Calculated properties

formula & case & method & remark & ΔE$_{B}$(Zn 1s, initial state) with respect to the pristine-film Zn average [eV] & Zn 1s binding energy shift without final-state effects, relative to the same atom in the absence of the defect [eV] \\
\hline
amorphous indium gallium zinc oxide with an atomic ratio of In:Ga:Zn = 5:1:3 & Zn atom (bonded to 4 O and 1 H; to 4 O without the defect; 1.98 Å from the defect) at an O vacancy with one H 2.4 Å away (charge -1; as H on metal; the missing O was bonded to 2 In, 1 Ga and 1 Zn; the metals nearest to the vacant site are In at 1.5 Å, In at 1.8 Å, Zn at 2.6 Å, Ga at 2.9 Å and Zn at 3.7 Å) & r²SCAN & not checked against measurements; a learned potential made the glass; it may ionize in a larger cell; metals trap two of the electrons, and in HSE06 such forms are almost never as stable as charge +1; without the cell's charged background, about 0.2 eV higher per unit of positive charge; with the core hole its sign may differ & -0.41 & -0.33 \\